1. clean Ni(111) single-crystal surface, ordered monolayer of the sulfonic acid C12H26O3S (R-SO3H → RSO3* + ½ H2, R = dodecyl), packing density 4.81 molecules/nm², 1 per supercell: rev-vdW-DF2 (remark: not checked against measurements; uncertain by about 0.2 μB) change in the ferromagnetic slab's spin moment on coating 0.3 μB per molecule